{"formula": "tetragonal MoSi₂(112) slab with Si termination and a NO adsorbate layer", "case": "lateral cell area: 1.24 nm²", "xc": "RPBE//rev-vdW-DF2", "remark": "not checked against measurements; the surface itself rearranges; at best metastable in rev-vdW-DF2; a forced packing, past saturation", "adsorption energy per adsorbate averaged over the adlayer, 10.5 per square nanometre, negative if bound [eV]": -1.27}
{"formula": "NH₃* on Ni-terminated δ-Ni₂Si(100) (b < a < c)", "case": "lateral cell area: 1.05 nm²", "xc": "optB88-vdW//rev-vdW-DF2", "remark": "not checked against measurements; the program warned about an electronic state", "adsorption energy per adsorbate averaged over the adlayer, 7.6 per square nanometre, negative if bound [eV]": -0.59}
{"formula": "AlCl-covered Cu(111)", "case": "lateral cell area: 0.9 nm²", "xc": "rev-vdW-DF2", "remark": "not checked against measurements", "adsorption energy per adsorbate averaged over the adlayer, 1.1 per square nanometre, negative if bound [eV]": -2.14, "adsorption energy per adsorbate averaged over the adlayer, 6.7 per square nanometre, negative if bound [eV]": -2.30, "adsorption energy per adsorbate averaged over the adlayer, 10.0 per square nanometre, negative if bound [eV]": -2.15}
{"formula": "NH₃/TiN(100), N/Ti-terminated surface", "case": "lateral cell area: 1.07 nm²", "xc": "rev-vdW-DF2", "remark": "not checked against measurements", "adsorption energy per adsorbate averaged over the adlayer, 0.9 per square nanometre, negative if bound [eV]": -0.86, "adsorption energy per adsorbate averaged over the adlayer, 3.7 per square nanometre, negative if bound [eV]": -0.80, "adsorption energy per adsorbate averaged over the adlayer, 5.6 per square nanometre, negative if bound [eV]": -0.77, "adsorption energy per adsorbate averaged over the adlayer, 7.5 per square nanometre, negative if bound [eV]": -0.68, "adsorption energy per adsorbate averaged over the adlayer, 11.2 per square nanometre, negative if bound [eV]": -0.48}
{"formula": "adlayer of cod on Al-terminated θ-CuAl2(001)", "case": "1.46 nm² cell, cod: 1,5-cyclooctadiene", "xc": "optB88-vdW//rev-vdW-DF2", "remark": "not checked against measurements", "adsorption energy per adsorbate averaged over the adlayer, 0.7 per square nanometre, negative if bound [eV]": -1.37, "adsorption energy per adsorbate averaged over the adlayer, 2.7 per square nanometre, negative if bound [eV]": -1.58}
{"formula": "NO adsorbate layer on the Si termination of TiSi(210) (axis convention b < c < a)", "case": "lateral cell area: 0.97 nm²", "xc": "rev-vdW-DF2", "remark": "not checked against measurements; at best metastable in rev-vdW-DF2", "adsorption energy per adsorbate averaged over the adlayer, 5.1 per square nanometre, negative if bound [eV]": -2.96, "adsorption energy per adsorbate averaged over the adlayer, 6.2 per square nanometre, negative if bound [eV]": -2.80}
{"formula": "CH₃/Ti₅Si₃(0001), Si/Ti-terminated surface", "case": "lateral cell area: 1.44 nm²", "xc": "optB88-vdW//rev-vdW-DF2", "remark": "not checked against measurements", "adsorption energy per adsorbate averaged over the adlayer, 2.8 per square nanometre, negative if bound [eV]": -2.78}
{"formula": "Zn/Rh(111) adlayer system with atomic Zn", "case": "lateral cell area: 1.01 nm²", "xc": "rev-vdW-DF2", "remark": "not checked against measurements; at best metastable in rev-vdW-DF2; lies above a mixture of thinner and denser layers in rev-vdW-DF2", "adsorption energy per adsorbate averaged over the adlayer, 17.9 per square nanometre, negative if bound [eV]": -1.65}
{"formula": "layer of adsorbed NO on β-Mo₂N(001) with mixed Mo/N termination", "case": "lateral cell area: 1.08 nm²", "xc": "optB88-vdW//rev-vdW-DF2", "remark": "not checked against measurements; the surface itself rearranges", "adsorption energy per adsorbate averaged over the adlayer, 13.9 per square nanometre, negative if bound [eV]": -2.38, "adsorption energy per adsorbate averaged over the adlayer, 14.8 per square nanometre, negative if bound [eV]": -2.21, "adsorption energy per adsorbate averaged over the adlayer, 16.7 per square nanometre, negative if bound [eV]": -1.97}
{"formula": "adlayer of dmbd on Ru(0001)", "case": "1.59 nm² cell, dmbd: 2,3-dimethylbutadiene", "xc": "rev-vdW-DF2", "remark": "not checked against measurements; a forced packing, past saturation", "adsorption energy per adsorbate averaged over the adlayer, 3.8 per square nanometre, negative if bound [eV]": -1.14, "adsorption energy per adsorbate averaged over the adlayer, 4.4 per square nanometre, negative if bound [eV]": -0.48}
{"formula": "C₂H₄ adlayer on the Si-terminated IrSi(011) surface (axes b < a < c)", "case": "lateral cell area: 1.57 nm²", "xc": "RPBE//rev-vdW-DF2", "remark": "not checked against measurements; at best metastable in rev-vdW-DF2; a forced packing, past saturation", "adsorption energy per adsorbate averaged over the adlayer, 7.0 per square nanometre, negative if bound [eV]": 0.30}
{"formula": "surface-bound NO on the mixed Ru/Si-terminated (110) plane of RuSi with the CsCl crystal structure", "case": "lateral cell area: 0.97 nm²", "xc": "rev-vdW-DF2", "remark": "not checked against measurements", "adsorption energy per adsorbate averaged over the adlayer, 1.0 per square nanometre, negative if bound [eV]": -2.03, "adsorption energy per adsorbate averaged over the adlayer, 4.1 per square nanometre, negative if bound [eV]": -1.88, "adsorption energy per adsorbate averaged over the adlayer, 6.2 per square nanometre, negative if bound [eV]": -1.79, "adsorption energy per adsorbate averaged over the adlayer, 8.2 per square nanometre, negative if bound [eV]": -1.73, "adsorption energy per adsorbate averaged over the adlayer, 9.3 per square nanometre, negative if bound [eV]": -1.68, "adsorption energy per adsorbate averaged over the adlayer, 10.3 per square nanometre, negative if bound [eV]": -1.55}